Crystal, Space group, Case, Functional, Result
monoclinic In4NP2As, "Pm, No. 6", -, M06-SX, calculated highest occupied to lowest unoccupied eigenvalue gap 0.118 eV
triclinic In5AlPSb5, "P1, No. 1", "neutral In vacancy (site 5 of 5), 36-atom cell", HSE06, calculated highest occupied to lowest unoccupied eigenvalue gap 0.000 eV
trigonal Ga2AlAs2Sb, "P3m1, No. 156", "Te replacing As (site 1 of 4), 1 in 12", LDA, calculated highest occupied to lowest unoccupied eigenvalue gap 0.000 eV
orthorhombic Zr2TiGeO8, "C222, No. 21", "neutral Zr vacancy, 48-atom cell", DD-r²SCANH, calculated highest occupied to lowest unoccupied eigenvalue gap 2.269 eV; total magnetic moment per cell 4 Bohr magnetons; largest local magnetic moment (spin contribution) 0.730 Bohr magnetons